Calculated properties

Co, (110) film, about 9 Å thick; PBEsol; magnetic moment: 1.69 μ_B/atom
HfZrSi2O8 in I-4m2; PBE; unit cell dimension a: 6.649 Å; c-axis lattice parameter: 6.018 Å